Calculated properties

r²SCAN+rVV10 predicts that scandium selenite [P63/m, #176] has a Wulff-averaged surface energy of 0.53 J/m², a Wulff shape flatness of 1.15, an elongation of the equilibrium morphology of 1 and a formation energy of a 5 nm nanoparticle of -1.907 eV per atom. r2SCAN predicts that Zr3GeO8 [I-42m, #121] has a Wulff-averaged surface energy of 1.54 J/m², a surface area fraction of the dominant form on the equilibrium crystal shape of 30 %, a Wulff shape flatness of 1.12, an elongation of the equilibrium morphology of 1, a degree of sphericity of the equilibrium crystal habit of 0.95 and a formation energy of a 5 nm nanoparticle of -3.137 eV per atom.